When a surface Al atom (bonded to 5 O, and to Cl of the adsorbate; 0.1 Å below the adsorbate-free surface's top heavy atom) beside reacted HCl (split into Cl (on Al) and H (on O)) on clean α-Al₂O₃(11̄02) (areal coverage of 0.82 per square nanometer) is calculated with r2SCAN ΔSCF on r2SCAN+rVV10 geometries (remark: its lab check passed, but had no case like this; its calibration, in a metal, may not carry over; other products may be lower), the binding energy Eb of the aluminum 2p3/2 level with respect to the vacuum level of the surface without adsorbates (calibrated to one measured line) is 79.25 eV.
When yttrium-site copper in cubic yttria (charge +2, spin 1, on the Y site with 6 O at a mean 2.28 Å, about C1 symmetry, nucleus: O with 4 Y at 2.18 to 2.39 Å, 2.76 Å from the atom with the most spin) is calculated with r2SCAN on HSE06 geometries (remark: a lower, rearranged state exists; in a test radical the isotropic part was over 25% off the all-electron value), the ¹⁷O isotropic hyperfine coupling constant is -11.4 MHz and the anisotropic part b of the ¹⁷O hyperfine interaction (A∥ = a_iso + 2b) is -8.92 MHz.
When tetragonal-phase MoSi₂(110) / TiN(111) (Ti-terminated) coincidence interface containing interstitial B (areal solute density 1/0.71 nm⁻², commensurate 4:9 surface cells, θ = 0.1°, ε(TiN) = 0.9%, 0.6%) is calculated with r²SCAN (remark: not checked against measurements; an idealized interface, with no sites tried inside the TiN; the conductor would break within itself first), the free-surface segregation energy from an interstitial site in bulk MoSi₂ (negative if bound), solute on the TiN fracture surface is -1.31 eV.
We ran HSE06 (partly with r2SCAN force constants) + T-matrix and Boltzmann transport on Ni on Al's site in wurtzite AlN (space group P63mc) (charge -1, 2 unpaired electrons, no free-carrier scattering, 1e20 defects/cm³) (remark: the same calculation in r2SCAN missed its lab check on dopants that give free carriers; leaves out scattering by the defect's spin or reorientation; from a small supercell, whose images affect the defect strongly; the force constants are rough) and found that its mode-averaged phonon scattering rate at 2 THz due solely to defect-induced mass disorder is 0.18 ns⁻¹, its mode-averaged phonon scattering rate at 3 THz due solely to defect-induced mass disorder is 1.1 ns⁻¹, its mode-averaged phonon scattering rate at 4 THz due solely to defect-induced mass disorder is 4.9 ns⁻¹, its mode-averaged phonon scattering rate at 6 THz due solely to defect-induced mass disorder is 72 ns⁻¹, its mode-averaged phonon scattering rate at 8 THz due solely to defect-induced mass disorder is 54 ns⁻¹ and its mode-averaged phonon scattering rate at 12 THz due solely to defect-induced mass disorder is 44 ns⁻¹.
When interstitial O in the near-interface region of the Al₂O₃/GaN(0001) system (0.1 Å into the amorphous Al2O3 from interface 2, the N face, (000-1), of GaN against Al2O3, bonded to 3 Al at charge 0, bonded to 3 Al at charge -2) is calculated with r²SCAN (remark: one site in one model; includes a wider rearrangement of the stack; the defect moves or rebonds away from this site; not converged with the cell's size; its depth differs with its charge; the same calculation in HSE06 missed its lab check), the Fermi level position above the GaN VBM where the stable charge state changes between 0 and -2 is 0.83 eV.
We ran RPBE//rev-vdW-DF2 on SiHCl₃(a) → SiHCl₂(a) + Cl(a) on Si-terminated NbSi₂(101̄2) predosed to a coverage of 16.9 Nb atoms/nm² (in-plane cell area 1.53 nm²) (remark: the surface itself rearranges; counts from the reactant's rearranged layer; the layer is metastable; the path may rise further; only an estimate, as no saddle converged; a reactant or product has no intact minimum) and found that its transition-state energy referenced to the vapour-phase reactant is 0.19 eV.
We ran r2SCAN on HSE06 geometries on oxygen-site fluorine complexed with hafnium-site titanium in HZO (space group Pc) (polar orthorhombic phase, Hf and Zr in alternate (001) planes, charge -1, spin 1, on the O site with 2 Hf and 1 Zr at a mean 2.11 Å, about C1 symmetry, nucleus: Zr with 7 O at 2.05 to 2.26 Å, 3.89 Å from the atom with the most spin) (remark: hardly checked against measurements for such a metal; the isotropic part lacks core polarization; in a test radical the isotropic part was over 25% off the all-electron value) and found that its Zr-91 spin-dipolar hyperfine constant A_dip (A∥ = A_iso + 2A_dip) is -0.26 MHz.
We ran PBEsol on HSE06 geometries on gallium-site cadmium complexed with gallium-site silicon in α-gallium(III) nitride (charge +1, spin 1/2, about C1 symmetry, nucleus: N with 3 Ga at 1.95 Å and 1 Cd at 2.27 Å, with the most spin) and found that its ¹⁴N isotropic hyperfine coupling constant is 8.61 MHz, its dipolar hyperfine coupling T of ¹⁴N (A∥ = A_iso + 2T) is 13.2 MHz, its ¹⁴N nuclear quadrupole coupling constant is 1.23 MHz and its net spin within the atom's Voronoi cell is 0.278 electrons.